DFT results

* amorphous Al18.18O63.64Zr18.18, Ce_{Zr}, averaged over sites, E_F = E_VBM, chemical potentials from fcc Ce and ω-phase Zr: r2SCAN (remark: the same calculation in HSE06 failed its lab check; a learned potential made the glass) formation energy (charge +1) 0.63 eV, formation energy (charge 0) 0.70 eV, formation energy (charge -1) 3.25 eV
* amorphous Te50S30Si15As5: r2SCAN+rVV10 (remark: a learned potential made the glass; the alloy has partly unmixed; this method failed its lab check; its conductivities tend to be low) Allen-Feldman thermal conductivity (600 K) 0.138 W/(m K)